Computed values

When the reaction SiH2Cl2(g) + H* → SiH2Cl* + HCl(g) (exchange with a surface group; the molecule's Si atom gives one of its own H atoms to the leaving group, and takes the surface's) at a surface Si atom on H-capped 4H-SiC(11-20) (1.07 nm² cell) is calculated with transition-state theory on RPBE//r²SCAN+rVV10 (remark: not checked against measurements; a lower path may exist), the log10 of the rate of crossing the barrier in s⁻¹ (from the gas at 1 Torr, per free site, 1100 °C) is -7.7, the log10 of the rate of crossing the barrier in s⁻¹ (from the gas at 1 Torr, per free site, 1350 °C) is -5.9 and the log10 of the rate of crossing the barrier in s⁻¹ (from the gas at 1 Torr, per free site, 1600 °C) is -4.5.

When the ligand transfer F* + HCOOH → HCOO* + HF, which hands HCOO to a top Si atom (originally bonded to 3 O and 1 F) on amorphous SiO2 with 4.1 F/nm² (1.45 nm² cell) is calculated with transition-state theory on ωB97M-V//r²SCAN+rVV10 with a CCSD(T) cluster correction (remark: r2SCAN+rVV10 missed its lab check on barriers; one patch of a glass that a learned potential made; the surface is metastable, as it has a lower form), the log10 of the rate of crossing the barrier in s⁻¹ (from the gas at 1 Torr, per free site, 150 °C) is -7.2, the log10 of the rate of crossing the barrier in s⁻¹ (from the gas at 1 Torr, per free site, 250 °C) is -5.7, the log10 of the rate of crossing the barrier in s⁻¹ (from the gas at 1 Torr, per free site, 350 °C) is -4.6, the log10 of the rate constant of crossing the barrier in s⁻¹ (from the adsorbed state, 150 °C) is -2.6, the log10 of the rate constant of crossing the barrier in s⁻¹ (from the adsorbed state, 250 °C) is 0.0 and the log10 of the rate constant of crossing the barrier in s⁻¹ (from the adsorbed state, 350 °C) is 1.8.

We ran transition-state theory on HSE06-D3(BJ)//r²SCAN+rVV10 with a ωB97M-V cluster correction on the etch step (*Si)2(*SiI)SiI + H2O(g) → (*Si)2SiI(OH) + *SiHI (H2O breaking the Si-Si dimer bond) on (100) silicon with a 2×1 dimer reconstruction and every dimer atom singly I-terminated (1.18 nm² cell) (remark: r2SCAN+rVV10 missed its lab check on barriers; a higher saddle may lie on the way; a lower path may exist; includes the strain of a crowded layer) and found that its log10 of the rate of crossing the barrier in s⁻¹ (from the gas at 1 Torr, per free site, 25 °C) is -34.4, its log10 of the rate of crossing the barrier in s⁻¹ (from the gas at 1 Torr, per free site, 250 °C) is -18.6, its log10 of the rate of crossing the barrier in s⁻¹ (from the gas at 1 Torr, per free site, 600 °C) is -10.1, its log10 of the rate constant of crossing the barrier in s⁻¹ (from the adsorbed state, 25 °C) is -28.4 and its log10 of the rate constant of crossing the barrier in s⁻¹ (from the adsorbed state, 250 °C) is -11.8.

We ran transition-state theory on RPBE//r²SCAN+rVV10 on the etch step F2(g) → F (on 1 O) + F (on 1 W) (F2 breaking its F-F bond) on uncovered monoclinic WO3 (001) (1.08 nm² cell) (remark: not checked against measurements; a lower path may exist) and found that its log10 of the rate of crossing the barrier in s⁻¹ (from the gas at 1 Torr, per free site, 25 °C) is -6.0, its log10 of the rate of crossing the barrier in s⁻¹ (from the gas at 1 Torr, per free site, 250 °C) is -2.6 and its log10 of the rate of crossing the barrier in s⁻¹ (from the gas at 1 Torr, per free site, 600 °C) is -0.7.

When the etch step *In + *OH + HF(g) → *In-F + H2O(g) (HF turning OH into H2O; once the site has reacted with 1 HF) on clean bixbyite In2O3(111) surface (1.78 nm² cell) is calculated with transition-state theory on r²SCAN+rVV10 (remark: not checked against measurements; the barrier may be largely the molecule's release from another site), the log10 of the rate of crossing the barrier in s⁻¹ (from the gas at 1 Torr, per free site, 600 °C) is 3.8, the log10 of the rate constant of crossing the barrier in s⁻¹ (from the adsorbed state, 25 °C) is -6.4, the log10 of the rate constant of crossing the barrier in s⁻¹ (from the adsorbed state, 250 °C) is 2.5 and the log10 of the rate constant of crossing the barrier in s⁻¹ (from the adsorbed state, 600 °C) is 7.3.

We ran transition-state theory on RPBE//r²SCAN+rVV10 on the reaction H2S(g) → SH* + H* (dissociative adsorption) at two atoms of one trimer (bare As and bare As) on clean GaAs(111)B-2×2 (1.66 nm² cell) (remark: r2SCAN+rVV10 missed its lab check on barriers) and found that its log10 of the rate of crossing the barrier in s⁻¹ (from the gas at 1 Torr, per free site, 400 °C) is -9.6, its log10 of the rate of crossing the barrier in s⁻¹ (from the gas at 1 Torr, per free site, 550 °C) is -7.3 and its log10 of the rate of crossing the barrier in s⁻¹ (from the gas at 1 Torr, per free site, 700 °C) is -5.6.

We ran transition-state theory on r²SCAN+rVV10 on the reaction N-H* + Si2H6 → N-SiH2(SiH3)* + H2 (first ligand exchange) on (0001) face of β-Si3N4 bearing 6.0 NH2 and 6.0 NH per 100 Å² (1.50 nm² cell) (remark: this method missed its lab check on barriers) and found that its log10 of the rate of crossing the barrier in s⁻¹ (from the gas at 1 Torr, per free site, 100 °C) is -12.4, its log10 of the rate of crossing the barrier in s⁻¹ (from the gas at 1 Torr, per free site, 200 °C) is -9.5, its log10 of the rate of crossing the barrier in s⁻¹ (from the gas at 1 Torr, per free site, 300 °C) is -7.6, its log10 of the rate of crossing the barrier in s⁻¹ (from the gas at 1 Torr, per free site, 400 °C) is -6.2, its log10 of the rate constant of crossing the barrier in s⁻¹ (from the adsorbed state, 100 °C) is -5.6 and its log10 of the rate constant of crossing the barrier in s⁻¹ (from the adsorbed state, 200 °C) is -1.9.

We ran transition-state theory on ωB97M-V//r²SCAN+rVV10 on the reaction H2 → H* + H* (dissociative adsorption) on bare rutile TiO2(110) (1.15 nm² cell) (remark: r2SCAN+rVV10 missed its lab check on barriers; sensitive to the slab's thickness) and found that its log10 of the rate of crossing the barrier in s⁻¹ (from the gas at 1 Torr, per free site, 100 °C) is -7.2, its log10 of the rate of crossing the barrier in s⁻¹ (from the gas at 1 Torr, per free site, 200 °C) is -5.0, its log10 of the rate of crossing the barrier in s⁻¹ (from the gas at 1 Torr, per free site, 300 °C) is -3.5 and its log10 of the rate of crossing the barrier in s⁻¹ (from the gas at 1 Torr, per free site, 400 °C) is -2.5.